crystal & system & theory & remark & result \\
\hline
dissociative electron attachment to gas-phase ReO2(NH2) yielding O⁻ and ReO(NH2) & - & ωB97M-V//ωB97X-D3(BJ) & not checked against measurements & thermodynamic threshold energy at 0 K 5.58 eV \\
wurtzite AlN:Mg,Zr (12.5 cation% Mg, 12.5 cation% Zr, dopants filling adjacent basal cation planes sequentially) & Al36Mg6Zr6N48 periodic cell, no epitaxial constraint, relaxed lattice & DFT-PBEsol & the same calculation in r2SCAN+rVV10 missed its lab check & optical dielectric constant normal to the c-axis 5.31; ion-clamped dielectric constant parallel to c 5.33 \\
gallium zinc oxide (amorphous, 1 Ga per 5 Zn) & H atom (neighbours Zn at 1.68 Å (which has 3 O), Zn at 1.75 Å (3 O); nearest O at 2.90 and 2.93 Å) at an O vacancy holding one H (charge 0; as H on metal; the missing O was bonded to 1 Ga and 2 Zn; nearest metals Zn at 1.8 Å, Zn at 2.1 Å, Zn at 2.7 Å, Zn at 2.8 Å and Ga at 2.8 Å) & HSE06 on r2SCAN geometries & a learned potential made the glass; the structure isn't a minimum in HSE06; this form is never the stable one in HSE06 & spin-up minus spin-down s-electron count in the atomic PAW sphere 0.001 electrons \\
gas-phase dissociative ionization e⁻ + InMe2(tBu) → InMe2 + tBu⁺ + 2 e⁻ & - & r2SCAN-D4//ωB97X-D3(BJ) & not checked against measurements & thermodynamic threshold energy at 0 K 8.63 eV \\
H3PO4-promoted aqueous-phase hydrolysis of the Si-O linkage in the Si(OH)2F-OSi(OH)3 cluster representing SiO2 & associative attack at 1 molar etchant, with 3 more water molecules included explicitly & ωB97M-V/C-PCM//B3LYP-D4 & this method missed its lab check; in ωB97M-V/SMD it lies below a neighboring minimum, so is no barrier from that side & free energy of the second transition state (2 hydrogen transfers) with respect to the isolated reactants at 25 °C 47.6 kJ/mol; relative Gibbs energy of TS3 (Si-O scission, 25 °C, separated reactants = 0) 46.8 kJ/mol \\
monoclinic-phase HfO2(001) capacitor with Ti3AlC(001) electrodes & added O atom (bonded to 2 Hf at 2.04 to 2.09 Å and 1 Ti at 2.41 Å; 2.1 Å into the monoclinic HfO2(001) from the electrode's outer plane) at interstitial O (2.1 Å into the monoclinic HfO2(001) from the electrode's outer plane) in a stack & LAK ΔSCF on r2SCAN geometries & atoms' shifts narrowly missed their lab check; one small model of the interface; includes a wider rearrangement of the stack; the stack's own moments are left out; the shift's zero is unsure by a few tenths of an eV & O 1s CLS vs. the average BE 3–5.5 Å from the metal in defect-free m-HfO2(001) -1.32 eV \\
Co(iPr-amd)2 adsorbed on Co/Si-terminated CoSi2(110) & iPr-amd: N,N'-diisopropylacetamidinate & optB88-vdW//rev-vdW-DF2 & the same calculation in rev-vdW-DF2 missed its lab check & binding energy to the surface (negative if bound) -2.88 eV; formation energy relative to Co(s), CH4(g), NH3(g) and H2(g) 12.01 eV \\
the fcc Ir(111) / 7 atomic planes of bcc Mo(110) / fcc Ir(111) junction & listed from the bottom up, matched at 15:14:15 surface cells, strained by up to 1.4%, each crystal's close-packed rows turned from the last one's by 11° then 11°, the two leads aligned & RPBE & the same calculation in r2SCAN missed its lab check; an idealized interface & adhesion energy between the molybdenum layer and the upper iridium 4.42 J/m2 \\